Computed values

Task: estimate the r²SCAN result for an α-Mg3N2(111) slab (terminated by 3 Mg over 3 Mg and 6 Mg).
Answer: surface energy σ 1.24 J/m²

Task: estimate the r²SCAN result for the (001) surface of Mg2C3 [C2/m] (ending in Mg over C).
Answer: surface energy σ 1.15 J/m²

Task: estimate the r²SCAN result for a FeGe2(20-1) slab [C2/m, No. 12] (terminated by Ge over Ge and Fe).
Answer: surface energy σ 0.92 J/m²

Task: estimate the r²SCAN result for a TmCuAs2(102) slab [P4/nmm, No. 129] (terminated by CuAs over Tm).
Answer: surface energy σ 0.93 J/m²

Q: What does r²SCAN give for a L12 Fe3Pt(110) slab [Pm-3m, No. 221] (terminated by a half-occupied layer of Fe over FePt)?
A: The surface energy σ is 2.22 J/m².

Task: estimate the r²SCAN result for an Y2PtSn(001) slab [P2_1/m, No. 11] (terminated by Y over Sn).
Answer: surface energy σ 1.08 J/m²

Task: estimate the r2SCAN+rVV10 result for a Sr3Si2As4(001) slab [C2/c, No. 15] (terminated by Si over As).
Answer: surface energy σ 0.58 J/m²

Task: estimate the r²SCAN result for the (010) surface of Ba3Zn4Ge4 [Immm] (ending in Ba3Zn4Ge4 over Ba3Zn4Ge4).
Answer: surface energy σ 0.84 J/m²

Task: estimate the r²SCAN result for a Mg2GeO4(100) slab [Pnma, No. 62] (terminated by Mg over 2 O).
Answer: surface energy σ 1.15 J/m²

Q: What does r2SCAN+rVV10 give for a Ge2SeS(101) slab [P2_1/m, No. 11] (terminated by Ge over Ge)?
A: The surface energy σ is 0.38 J/m².

Task: estimate the r2SCAN+rVV10 result for a CsAuTe(001) slab [Pmma, No. 51] (terminated by CsTe over 2 Au).
Answer: surface energy σ 0.18 J/m²

Task: estimate the r²SCAN result for a Ca4InO5(110) slab [I4/m, No. 87] (terminated by a half-occupied layer of InO over CaO).
Answer: surface energy σ 0.62 J/m²

Q: What does r²SCAN give for a SrAg2Ge2(001) slab [I4/mmm, No. 139] (terminated by a half-occupied layer of Ag over Ge)?
A: The surface energy σ is 1.03 J/m².

Q: What does r²SCAN give for a BaMg2Si2(103) slab [I4/mmm, No. 139] (terminated by Mg over Si)?
A: The surface energy σ is 0.67 J/m².

Task: estimate the r2SCAN+U result for a Ba2CoO4(101) slab [Pnma, No. 62] (terminated by 2 O over Ba).
Answer: surface energy σ 0.73 J/m²

Task: estimate the r2SCAN+rVV10 result for a C9H4MnN2O4(10-2) slab [P2_1/c, No. 14] (terminated by OH over H).
Answer: surface energy σ 0.24 J/m²

Task: estimate the r²SCAN result for the (001) surface of CuNbO3 [P21/c] (ending in half a plane of Cu2O2 over 2 O, Nb, Nb, 2 O and Cu2O2).
Answer: surface energy σ 0.72 J/m²

Q: What does r²SCAN give for a LaInTeO6(10-12) slab [P-31c, No. 163] (terminated by O over 2 O)?
A: The surface energy σ is 1.03 J/m².

Q: What does r²SCAN give for the (11-1) surface of Al2Si2O7 [C2/c] (ending in 2 O over AlO)?
A: The surface energy σ is 1.13 J/m².

Q: What does r²SCAN give for a Cu2SiS3(110) slab [Cmc2_1, No. 36] (terminated by CuSiS2 over Cu2S2)?
A: The surface energy σ is 0.46 J/m².

Task: estimate the r2SCAN+rVV10 result for a C10H8Br4CdN2(010) slab [P2_1/c, No. 14] (terminated by H over Br, C (out of CN), a half-occupied layer of C, H, a half-occupied layer of C, a half-occupied layer of C, H, a half-occupied layer of C, N (out of CN), H and Br).
Answer: surface energy σ 0.23 J/m²

Task: estimate the r²SCAN result for a VSn2(010) slab [Fddd, No. 70] (terminated by Sn over V2Sn2).
Answer: surface energy σ 0.91 J/m²

Task: estimate the r²SCAN result for a PuB6(111) slab [Pm-3m, No. 221] (terminated by 3 B over Pu).
Answer: surface energy σ 1.69 J/m²

Task: estimate the r²SCAN result for a FeMo2S4(001) slab [C2/c, No. 15] (terminated by a half-occupied layer of Fe over S).
Answer: surface energy σ 0.68 J/m²